DFT results

Q: What does r2SCAN on HSE06 geometries give for V_{N}–V_{Ga} in gallium nitride (GaN) (charge +2, spin 1, about Cs symmetry, nucleus: N with 3 Ga at 1.87 to 1.89 Å, 3.39 Å from the atom with the most spin)?
A: The CQ(¹⁴N) is -0.28 MHz and the atomic spin population (Voronoi partitioning) is 0.213 electrons.

Task: estimate the r2SCAN on HSE06 geometries result for Pt_{i} in β-silicon nitride (charge +1, spin 1/2, about Ci symmetry, nucleus: N with 3 Si at 1.74 to 1.75 Å, 2.67 Å from the atom with the most spin, mean of 2 alike).
Answer: CQ(¹⁴N) -2.12 MHz and atomic spin population (Voronoi partitioning) -0.011 electrons

Q: What does HSE give for H_{i}–V_{N} in aluminum nitride (AlN) (charge +1, spin 1/2, about C1 symmetry, nucleus: N with 4 Al at 1.86 to 1.89 Å, 1.86 Å from the atom with the most spin, mean of 2 alike) (remark: this charge is never the stable one; the sign means little, as η is near 1)?
A: The CQ(¹⁴N) is 0.19 MHz and the ηQ is 0.91.